Simulation summary

| crystal | system | method | remark | energy of the solute at its most stable segregation site minus that on a substitutional site in bulk Al3Sc [eV] |
|---|---|---|---|---|
| Al-site S at the [001] symmetric tilt Σ5 (210) boundary in the L1₂ intermetallic Al3Sc | one solute atom per 1.12 nm² | RPBE | not checked against measurements | -1.21 |